DFT results

| Compound | Space group | Case | Functional | Result |
|---|---|---|---|---|
| ZnBiO₃ | R3 | - | r²SCAN | net magnetization 0.00 Bohr magnetons per atom |
| Sc2Fe3Si | P63/mmc | temperature: 1600 | PET-OMat, by classical dynamics | average linear CTE (300–1600 K, MD with a universal MLIP) 13.0 ppm/K |